{"compound": "Sc2Ru3Ga", "space_group": "Cmmm", "system": "on the lattice of Sc2Ru3Sn", "method": "r²SCAN", "theoretical band gap [eV]": 0.00}
{"compound": "Cu2CoSnSe4", "space_group": "I-42m", "method": "sX-LDA", "theoretical band gap [eV]": 0.85}
{"compound": "AuGaS2", "space_group": "I-42d", "method": "GW (G₀W₀@HSE06)", "theoretical band gap [eV]": 1.13}
{"compound": "PbNbNO2", "space_group": "I4cm", "method": "DD-RSH-CAM", "theoretical band gap [eV]": 2.16}
{"compound": "BaSrW2O8", "space_group": "I-4m2", "method": "PBE0", "theoretical band gap [eV]": 6.88}
{"compound": "InN", "space_group": "F-43m", "system": "+1.6% biaxial strain in the (001) plane", "method": "HSE", "theoretical band gap [eV]": 0.41, "experimental value": "unstrained InN (zincblende, F-43m): band gap 0.61 eV (direct)"}
{"compound": "Ti₂N", "space_group": "P6₃/mmc", "method": "LDA", "theoretical band gap [eV]": 0.00}
{"compound": "Au₂Cu₃", "space_group": "I4/mmm", "system": "at 3 GPa", "method": "PBEsol+SOC", "theoretical band gap [eV]": 0.00}
{"compound": "SnPtS₄", "space_group": "P3m1", "system": "2 + 2 superlattice", "method": "rev-vdW-DF2", "theoretical band gap [eV]": 0.39}
{"compound": "Cd₂HgBe₂Te₅", "space_group": "R3m", "method": "RS-DDH", "theoretical band gap [eV]": 1.43}
{"compound": "In3Al4Sb7", "space_group": "R3m", "method": "HSE", "theoretical band gap [eV]": 1.23}
{"compound": "Sr₂Cu₂ZrSe₅", "space_group": "C2/m", "method": "HISS+SOC", "theoretical band gap [eV]": 0.82}
{"compound": "ordered SnS₀.₅Se₀.₅Te", "space_group": "P3m1", "system": "-2% biaxial strain in the (0001) plane", "method": "r2SCAN-L", "theoretical band gap [eV]": 0.00}
{"compound": "3R-MoS2", "space_group": "R3m", "system": "-1.5% uniaxial strain along [11-20]", "method": "HSE06+D3(BJ)", "theoretical band gap [eV]": 1.50}
{"compound": "Hf₃In", "space_group": "Fmmm", "method": "GGA-PBEsol", "theoretical band gap [eV]": 0.00}
{"compound": "Mg₃Pt₃Ge", "space_group": "R3̄m", "system": "on the lattice of Mg3Rh3Ge", "method": "AM05", "theoretical band gap [eV]": 0.00}
{"compound": "Cs₃OI", "space_group": "Pm3̄m", "method": "N12", "theoretical band gap [eV]": 0.42}
{"compound": "KMgCdInSe₂S₂", "space_group": "C2", "method": "HSE", "theoretical band gap [eV]": 2.44}
{"compound": "ordered Hf₀.₅Zr₀.₅Sb₀.₅P₀.₅", "space_group": "R3m", "method": "HSE", "theoretical band gap [eV]": 0.00}
{"compound": "wurtzite CdO", "space_group": "P63mc", "system": "+1% uniaxial strain along [1-100]", "method": "PBE0", "theoretical band gap [eV]": 1.76, "experimental value": "CdO (Fm-3m): optical gap 2.29 eV (polycrystal, direct, Burstein-shifted, electron concentration 0.9 to 1.6e20 cm-3, photocurrent quantum yield spectra)"}
{"compound": "ScSb", "space_group": "P63/mmc", "method": "r²SCAN", "theoretical band gap [eV]": 0.00}
{"compound": "YZrFeAl3", "space_group": "R3m", "method": "HSE", "theoretical band gap [eV]": 0.00}
{"compound": "BaSi2", "space_group": "P6/mmm", "system": "+1% uniaxial strain along [11-20]", "method": "BEEF-vdW", "theoretical band gap [eV]": 0.00, "experimental value": "unstrained BaSi2 (phase not stated): band gap 1.3 eV (indirect, approximate)"}
{"compound": "Ba₃Sb₂O₈", "space_group": "R3̄m", "system": "+2.4% biaxial strain in the (0001) plane, other dimensions held", "method": "HSE", "theoretical band gap [eV]": 4.62}